With OFR2, we obtain for Zn2AuCdY4 in No. 25 ((1+1) SL) a density of states within about 0.4 eV of the Fermi level of 0.777 states/eV per atom.
With r²SCAN, we obtain for Ru2V5Ta5 in No. 51 ((2+2) SL) a density of states within about 0.4 eV of the Fermi level of 0.827 states/eV per atom.
With BEEF-vdW, we obtain for Pt3Pd3Nb2 in No. 47 ((1+1) SL) a density of states within about 0.4 eV of the Fermi level of 0.530 states/eV per atom.
Calculations on BaCaCuZn4Ge3 in P-4m2 (2 + 2 superlattice) with PBEsol yield a density of states within about 0.4 eV of the Fermi level of 0.324 states/eV per atom.
Calculations on AgSbTe in No. 62 with MS-PBEl yield a density of states within about 0.4 eV of the Fermi level of 0.138 states/eV per atom.
Calculations on CuBaSi2 in No. 63 with SCAN+rVV10 yield a density of states within about 0.4 eV of the Fermi level of 0.408 states/eV per atom.
With LDA, we obtain for Zn2Ni2SrBaSi2Ge2 in No. 21 ((1+1) SL) a density of states within about 0.4 eV of the Fermi level of 0.373 states/eV per atom.
Calculations on BiInAsP in R3m (1 + 1 superlattice) with PBEsol yield a density of states within about 0.4 eV of the Fermi level of 0.423 states/eV per atom.
With r²SCAN, we obtain for InTi3Zr3Hf in No. 156 ((2+2) SL) a density of states within about 0.4 eV of the Fermi level of 1.019 states/eV per atom.
Calculations on MnSe (manganese selenide) in No. 194 with LDA (remark: not the ground state) yield a density of states within about 0.4 eV of the Fermi level of 0.994 states/eV per atom, a spin polarisation near the Fermi level of -28.37 % and a largest spin moment on one atom of 3.323 μB.
With optB88-vdW, we obtain for CuZr2AsP in No. 156 ((2+2) SL) a density of states within about 0.4 eV of the Fermi level of 0.435 states/eV per atom.
With r²SCAN, we obtain for CoRh3 in No. 221 a density of states within about 0.4 eV of the Fermi level of 0.980 states/eV per atom, a spin polarisation near the Fermi level of -32.22 % and a largest spin moment on one atom of 2.318 μB.